Simulation summary

PBEsol run on Ta3FeRh2 (P4/mmm, No. 123) finished: electronic density of states near the Fermi level (within about 0.2 eV) = 0.961 states/eV per atom, Hill-averaged shear modulus GH = 74.32 GPa, E_Hill = 203.4 GPa, elastic stiffness constant C11 = 384.4 GPa, elastic stiffness constant C12 = 175.0 GPa, elastic stiffness constant C13 = 202.8 GPa